Simulation summary

Calculations on BiNiO3 (P21/c) with r2SCAN (remark: the magnetic order is undecided) yield a net magnetization of 0.20 μB per atom.